Simulation summary

OsMn5 (P1, No. 1) by SevenNet-l3i5 (machine-learned potential) → volume 11.6 A^3/atom
Sn6Ge7Si3 (Pm), neutral Sn vacancy (site 2 of 6), 32-atom cell, from the pure elements by vdW-DF-cx (remark: doubtful: it includes the strain energy of another functional's geometry) → E_form 1.12 eV
AlMoV6 (Pm-3, No. 200) by mBEEF → DOS near E_F (about ±0.4 eV) 1.033 states/eV per atom
CrV5 (Cmmm, No. 65), (100) surface, 8.3 Å film by LDA → work function 4.93 eV